DFT results

| Formula | Symmetry | Case | Theory | V/N [Å^3/atom] |
|---|---|---|---|---|
| Sr2LuPO6 | Fm-3m | started as C2/m | HSE06 | 11.7 |
| As2Te2Se | P21/m | - | PBEsol | 27.2 |